Tl2S (space group P42/mnm, No. 136) | rev-vdW-DF2 | heat of formation: -0.07 eV per atom [expt.: Tl2S (R-3): formation enthalpy = -97.1 kJ/mol (298 K)]
Ho3Mg2Si2P2 (space group R-3m, No. 166) | r2SCAN meta-GGA | heat of formation: -0.98 eV per atom
Sr2(CN2)F2 (space group P-3m1, No. 164) | r2SCAN+rVV10 | heat of formation: -2.41 eV per atom
B2O3 (space group C2, No. 5) | r2SCAN+rVV10 | heat of formation: -2.54 eV per atom [expt.: B2O3 (amorphous, vitreous): formation enthalpy = -1252.2 kJ/mol (298 K)]
TiTa2SnH2 (space group Pmmm, No. 47) | r2SCAN meta-GGA | heat of formation: -0.25 eV per atom
Ti2TaAu (space group Fm-3m) | r2SCAN meta-GGA | heat of formation: -0.13 eV per atom
SrCu3Si (space group P4/nmm, No. 129) | r2SCAN meta-GGA | heat of formation: -0.20 eV per atom
Cs4CaF6 (space group R-3, No. 148) | r2SCAN meta-GGA | heat of formation: -3.23 eV per atom